Simulation summary

Q: What does LDA give for Mg3Au2Cu (space group Cmmm)?
A: The DOS near EF (about ±0.2 eV) is 0.276 states/eV per atom.

Q: What does PBEsol give for Hg2Be4S3Se3 (space group P3m1)?
A: The computed minimum direct energy gap is 0.998 eV.

Task: estimate the GFN1-xTB (tight binding) result for ordered InP0.4As0.6 (space group Cm).
Answer: compression modulus 58 GPa

Q: What does r2SCAN give for LiBS2 (space group I-42d)?
A: The me* is 0.42 m0.

Task: estimate the rVV10 result for InGaTe3 (space group P21/m) (remark: without LO-TO splitting).
Answer: highest phonon wavenumber at q = 0 (without LO–TO splitting) 202 1/cm

Q: What does r2SCAN give for CaIn2PbCl6 (space group R3)?
A: The lowest optical-branch frequency at the BZ center (negative for an imaginary mode) is 30.54 1/cm, the mean high-frequency relative permittivity is 3.555 and the directionally averaged long-wavelength refractive index is 1.885.

Q: What does PBEsol give for MgAg2SnTe4 (space group I-4) (+2.4% uniaxial strain along [100], other dimensions held)?
A: The lowest optical-branch frequency at the BZ center (negative for an imaginary mode) is 30.88 1/cm.

Q: What does r2SCAN give for Ti2NbRhAl4 (space group Pmmm)?
A: The ΔEf is -0.57 eV/atom.

Q: What does MS0 give for CaAgSi3 (space group I4mm)?
A: The computed energy gap is 0.00 eV.

Task: estimate the PBEsol result for PdCuAl2 (space group Fm-3m).
Answer: average volume per atom 13.5 A^3/atom

Q: What does r2SCAN give for Pd3In (space group Pm-3m)?
A: The average volume per atom is 16.0 A^3/atom.

Task: estimate the LDA result for Sc2InC (space group R3m).
Answer: DOS near EF (about ±0.2 eV) 0.652 states/eV per atom and avg. Fermi velocity vF 2.928 10⁵ m/s

Q: What does PBEsol+D3(BJ) give for LiBaAlBi2 (space group I-4m2)?
A: The computed energy gap is 0.00 eV.

Q: What does PBEsol give for Pb4SnTe5 (space group Immm)?
A: The compression modulus is 45 GPa.

Task: estimate the HSE06 result for Cu4Zn2Si2SeS7 (space group Pm).
Answer: computed energy gap 2.42 eV

Task: estimate the r2SCAN result for Cs2ZnSnCl6 (space group Fm-3m).
Answer: ΔEf -1.68 eV/atom

Q: What does LDA+U give for DyAg3Ga2 (space group P6/mmm) (remark: doubtful: the cells may be in different spin or electronic states, so their differences needn't come from the stated change)?
A: The DOS near EF (about ±0.2 eV) is 0.565 states/eV per atom, the spin polarisation near the Fermi level is -16.56 % and the maximum local spin moment is 4.119 μB.

Task: estimate the r2SCAN result for Ti3GaN4 (space group Pm-3m).
Answer: vL (polycrystal) 8.897 km/s, shear sound speed (polycrystalline) 5.009 km/s and Debye characteristic temperature from elastic data 779.9 K

Q: What does LDA give for ZrNbSe4 (space group P2/m)?
A: The DOS near EF (about ±0.2 eV) is 0.450 states/eV per atom.

Q: What does WC give for MnAlGe (space group I4mm) (in the MnAlSi lattice)?
A: The computed minimum direct energy gap is 0.634 eV.

Task: estimate the r2SCAN-L result for B2 RuAl (uniaxially strained by -4.5% along [111]).
Answer: DOS near EF (about ±0.2 eV) 0.771 states/eV per atom, avg. Fermi velocity vF 5.571 10⁵ m/s, Drude plasma energy ħω_p averaged over directions 7.823 eV, bare in-plane plasma frequency ωp,ab 7.764 eV, c-axis Drude plasma frequency 7.941 eV and bulk resistivity × MFP, directional mean 5.601 10⁻¹⁶ Ω m²

Q: What does MACE-MPA-0 (machine-learned potential) give for ZnVF6 (space group P312) (in the ZnNbF6 lattice)?
A: The lowest optical-branch frequency at the BZ center (negative for an imaginary mode) is 73.16 1/cm.

Task: estimate the r2SCAN+rVV10 result for CaZnP (space group C2/m).
Answer: hole effective mass (harmonic mean over directions) 0.858 m0

Q: What does OFR2 give for ZnGePAs (space group R3m) (under an applied pressure of 1 GPa)?
A: The computed energy gap is 0.00 eV.